Computed values

Se (R3̄) by GGA-PBE (remark: doubtful: it includes the strain energy of another functional's geometry) → energy relative to the P3221 phase 37.23 meV per atom
stishovite (SiO₂) (P4₂/mnm) by TPSS (remark: doubtful: it includes the strain energy of another functional's geometry) → energy relative to the P3221 phase 116.1 meV per atom
alpha-quartz GeO2 (P3121) by GGA-PBE → energy relative to the P3221 phase 0.00 meV per atom